| Formula | Space group | System | Theory | Remark | Result |
|---|---|---|---|---|---|
| monoclinic ZrO2 | - | O interstitial complexed with substitutional Hf on the Zr site, charge -1, spin 1/2, about C1 symmetry, nucleus: Zr with 8 O at 2.07 to 2.36 Å, 2.21 Å from the atom with the most spin | HSE06 | this charge is never the stable one | ⁹¹Zr quadrupole coupling constant C_Q 16.2 MHz; quadrupolar asymmetry parameter η_Q 0.33; integrated spin magnetization in the atom's Voronoi volume -0.015 electrons; s contribution to the site's PAW-sphere spin magnetisation -0.003 electrons; atomic p spin population ρ_p (PAW sphere) -0.001 electrons; integrated d spin density inside the atomic PAW sphere -0.010 electrons |
| ordered Hf0.5Zr0.5O2 | Pc | substitutional Ga on the Hf site complexed with substitutional Ga on the Hf site, polar orthorhombic phase, Hf and Zr in alternate (001) planes, charge -1, spin 1/2, about C1 symmetry, nucleus: Zr with 7 O at 2.03 to 2.29 Å, 2.19 Å from the atom with the most spin | HSE06 | this charge is never the stable one; the sign means little, as η is near 1 | ⁹¹Zr quadrupole coupling constant C_Q 28.7 MHz; quadrupolar asymmetry parameter η_Q 0.93 |
| zircon (ZrSiO4) | - | vacancy on the Si sublattice, charge 0, spin 1, about C1 symmetry, nucleus: Zr with 8 O at 2.03 to 2.46 Å, 3.39 Å from the atom with the most spin | PBEsol on HSE06 geometries | a lower, rearranged state exists; the state is in doubt | ⁹¹Zr quadrupole coupling constant C_Q -42.9 MHz; integrated spin magnetization in the atom's Voronoi volume 0.011 electrons |